Computed values

At the r²SCAN level, TaRu5 (space group C2/c, no. 15) shows a length of lattice vector a of 8.200 Å, a unit cell dimension b of 4.734 Å and a c-axis length of 9.206 Å. At the HSE06 level, neutral antisite tellurium on the arsenic sublattice (site 1 of 3) in Sc6As5Te (space group C2/m, no. 12) (36-site supercell) (remark: doubtful: the average over energy may be far from the value at the Fermi level itself, and can even change the other way) shows a density of states within about 0.4 eV of the Fermi energy of 0.208 states/eV per atom. At the r²SCAN level, NaAg3ZrSe3S (space group R3m, no. 160) shows a volume of 27.2 Å^3/atom. According to vdW-DF3-opt1, a neutral Zn interstitial in Hf2Au8Zn (space group C2/m) (33-atom cell) has a density of states within about 0.4 eV of the Fermi energy of 0.354 states/eV per atom. According to MS-PBEl, neutral interstitial iridium in Ir4Cu3O12 (space group Im-3, no. 204) (38-atom host supercell, chemical potentials taken from the elemental phases) (remark: doubtful: it includes the strain energy of another functional's geometry) has a formation energy E_f of 4.11 eV. According to PBEsol, the MgPdAuZn(110) surface (space group F-43m, no. 216) (thickness t = 8.8 Å) has a work function Φ of 4.39 eV. According to AM05, substitutional chlorine on the selenium site (14-fold site) in La4N2Se3 (space group C2/c, no. 15) (1-in-12 replacement) (remark: doubtful: it includes the strain energy of another functional's geometry) has a substitutional energy of -0.10 eV. At the r²SCAN level, Ac2La4O8IBr (space group I4/mmm, no. 139) shows an electron effective mass of 1.56 m0. At the LDA level, YTa7Se4 (space group Imm2, no. 44) (pair in the far arrangement) shows a density of states within about 0.4 eV of the Fermi energy of 0.519 states/eV per atom. At the LDA level, substitutional vanadium on the indium site (site 2 of 2) in super-Cmcm InSb (1-in-12 replacement) shows a density of states within about 0.4 eV of the Fermi energy of 0.451 states/eV per atom, a spin polarization P close to the Fermi level of 19.80 %, a net magnetic moment of the simulation cell (spin only) of 2.526 μ_B and a largest local magnetic moment (spin contribution) of 2.458 μ_B. According to M05, Ta2Ga2O2BrCl7 (space group P1, no. 1) has a calculated band-gap energy of 3.68 eV. At the r²SCAN level, the MnCo5Ga2(100) surface (space group I4/mmm, no. 139) (thickness t = 4.0 Å) shows a surface formation energy of 1.75 J/m². According to PBEsol, YTa3N6 (space group P2_1/m, no. 11) has an arithmetic mean of the Voigt and Reuss shear moduli of 118.7 GPa, a VRH Young's modulus of 309.1 GPa and a Poisson's ratio from the Hill-averaged bulk and shear moduli of 0.301. At the PBEsol level, substitutional nitrogen on the sulfur site (next to 1 Cu, 1 Mn and 2 Zr) in CuMnZrS4 (space group Imma, no. 74) (1-in-16 replacement) shows a substitutional energy of 0.58 eV. According to PBEsol, Pd substituting for Fe (site 4 of 4) in Fe13Ge3 (space group Pm-3m) (3.85% Pd) has a density of states within about 0.4 eV of the Fermi energy of 0.869 states/eV per atom, a spin polarization P close to the Fermi level of -4.27 %, a net magnetic moment of the simulation cell (spin only) of 49.26 μ_B and a largest local magnetic moment (spin contribution) of 2.535 μ_B. According to SOGGA, La5Rh2Au (space group Fmmm, no. 69) has a density of states within about 0.4 eV of the Fermi energy of 1.093 states/eV per atom.